DFT results

Nb4VGe3 (I4/mcm); N12; calculated band gap: 0.00 eV